DFT results

compound & space group & method & remark & enthalpy of formation [eV/atom] \\
\hline
Rh$_{5}$Y$_{2}$P$_{2}$ & P4/mmm & r2SCAN meta-GGA & - & -1.08 \\
RhSrO$_{3}$ & P6$_{3}$/mmc & MS-B86bl & doubtful: it includes the strain energy of another functional's geometry & -1.53 \\
Ga5AlP4Sb2 & Pmm2 & TM & doubtful: it includes the strain energy of another functional's geometry & -0.25 \\
Al$_{2}$ZnW & I$\bar{4}$m2 & vdW-DF-cx & - & -0.08 \\
Mo$_{2}$ZnMgO$_{8}$ & P2 & rSCAN & - & -2.30 \\
In$_{2}$Au$_{4}$SbBi & Cmme & HSE06 hybrid DFT & doubtful: it includes the strain energy of another functional's geometry & -0.04 \\
Ru$_{3}$Pt$_{3}$Hf$_{2}$ & Pmmm & DFT (PBEsol) & - & -0.69 \\
Cu$_{4}$RuTa & F$\bar{4}$3m & DFT (PBEsol) & - & -0.02 \\
IrCu$_{4}$Ag$_{2}$ & Imm2 & DFT (PBEsol) & - & 0.19 \\
Rh$_{2}$Mo & I4/mmm & HSE06 hybrid DFT & - & -0.20 \\
Cl1 Cs2 I3 Zn1 & Immm & rSCAN & - & -1.47 \\
LuCe$_{3}$Te$_{2}$SeS & Pm & DFT-LDA & doubtful: it includes the strain energy of another functional's geometry & -1.60 \\
CdAg$_{2}$GeSSe$_{3}$ & Cm & HSE06 hybrid DFT & - & -0.41 \\
Ni$_{5}$Pt$_{6}$Co & Cmmm & DFT (PBEsol) & - & -0.09 \\
Mg$_{2}$Ba$_{2}$Sb$_{3}$ & C2/m & r2SCAN meta-GGA & - & -1.03 \\
PdFe$_{3}$Sc$_{4}$ & Cmmm & DFT (PBEsol) & doubtful: it relaxed to a cell whose proportions differ from the given one's by over 8% & -0.28 \\